{"formula": "W3Ta3B4", "sg": "#8", "case": "Cl_B (site 1 of 3), 1 of 12 replaced", "xc": "r²SCAN+rVV10", "energy of substitution [eV]": 5.59}
{"formula": "DySBr", "sg": "#59", "xc": "rVV10", "average volume per atom [Å³/atom]": 29.2}
{"formula": "Al3Co", "sg": "#63", "case": "B_i^0, 24-site supercell", "xc": "HISS", "density of states within about 0.4 eV of the Fermi energy [states/eV per atom]": 0.222}
{"formula": "AgPdZr4", "sg": "#123", "case": "Vac_Pd^0, 24-site supercell", "xc": "r2SCAN", "density of states within about 0.4 eV of the Fermi energy [states/eV per atom]": 0.663}
{"formula": "TiVCl6", "sg": "C2/m", "case": "Zr substituting for V, 1 in 4", "xc": "rVV10", "total spin magnetic moment of the cell [μB]": 1, "largest atomic spin magnetic moment [μB]": 2.114}
{"formula": "marcasite-type platinum dibismuthide(100) surface", "case": "film 11.2 angstroms in thickness", "xc": "PBEsol", "surface energy per unit area [J/m²]": 1.09}
{"formula": "PdIrSr2O6", "sg": "#2", "case": "Vac_Sr^0, 30-site supercell", "xc": "r2SCAN", "average nearest-neighbor outward relaxation at the defect site [Å]": 0.126, "max. displacement of host atoms [Å]": 0.220}
{"formula": "AgV4Te8", "sg": "#119", "case": "neutral native vanadium interstitial, 26-atom simulation cell, with respect to the elemental phases", "xc": "SevenNet-l3i5 (machine-learned potential)", "formation energy [eV]": 0.97}
{"formula": "W2S3Te", "sg": "#12", "case": "sheet, 1 monolayer", "xc": "r²SCAN-L", "electron effective mass [m₀]": 0.45}
{"formula": "Ni5Cr(10-10) surface", "sg": "#189", "case": "film 11.0 angstroms in thickness", "xc": "PBEsol", "electron work function [eV]": 4.83}
{"formula": "Zr3Co2Cu3", "sg": "P-62m", "case": "(10-10) surface, 17.0 Å film", "xc": "HSE06", "electron work function [eV]": 3.64}
{"formula": "CuPdHfSi2", "sg": "#119", "xc": "PBEsol", "remark": "without LO-TO splitting", "highest-frequency Γ mode without LO–TO splitting [cm⁻¹]": 545}
{"formula": "Ga2InPAs2", "sg": "#156", "case": "Si_P (site 2 of 2), 1 of 8 replaced", "xc": "MS-B86bl", "remark": "doubtful: it includes the strain energy of another functional's geometry", "energy of substitution [eV]": 1.40}
{"formula": "hexagonal Pd2Ge", "sg": "#189", "case": "Al_Pd (4-fold site), 5.56% Al-doped", "xc": "r²SCAN+SOC", "density of states within about 0.4 eV of the Fermi energy [states/eV per atom]": 0.209}
{"formula": "BaMg2PNO8", "sg": "P3", "xc": "HSE06", "density ρ [g/cm³]": 3.196, "average nearest-neighbor distance ⟨dNN⟩ [Å]": 1.611, "cell length a [Å]": 5.145, "c-axis lattice parameter [Å]": 8.135, "mean separation ⟨d⟩ between phosphorus and its 4 closest neighbors [Å]": 1.526, "mean separation ⟨d⟩ between nitrogen and its 4 closest neighbors [Å]": 1.366}
{"formula": "CrV3Se8", "sg": "#166", "case": "sheet, 2 layers thick", "xc": "vdW-DF-C09", "electron work function [eV]": 5.38}
{"formula": "Al3Cr(0001) surface", "sg": "#194", "case": "film 6.8 angstroms in thickness", "xc": "WC", "magnetization M [μB/atom]": 0.50}
{"formula": "AlGa3In4P8", "sg": "#8", "case": "Vac_P^0 (next to 1 Al and 3 In), 32-site supercell", "xc": "LDA", "remark": "doubtful: the moment doesn't fit the electron count, so bands are partly filled on this k-mesh", "total spin magnetic moment of the cell [μB]": 0.540, "largest atomic spin magnetic moment [μB]": 0.114}
{"formula": "Si6CSn4Ge", "sg": "#1", "xc": "r2SCAN", "density of states within about 0.4 eV of the Fermi energy [states/eV per atom]": 0.061}
{"formula": "In4Co3FeTi8", "sg": "#1", "xc": "PBEsol", "average volume per atom [Å³/atom]": 16.3}
{"formula": "SnPb4Se3Te2", "sg": "#107", "xc": "r²SCANh", "computed Eg [eV]": 0.96}
{"formula": "CrRh8", "sg": "I4/mmm", "xc": "vdW-DF-cx", "density of states within about 0.4 eV of the Fermi energy [states/eV per atom]": 1.091}
{"formula": "AgCuLiCsBr4", "sg": "#5", "xc": "PBEsol", "electron effective mass [m₀]": 0.54}
{"formula": "Pt2RhMg3", "sg": "#164", "case": "Zn_Mg (next to 4 Pt and 4 Rh), 1 of 24 replaced", "xc": "TM", "remark": "doubtful: it includes the strain energy of another functional's geometry", "energy of substitution [eV]": 0.17}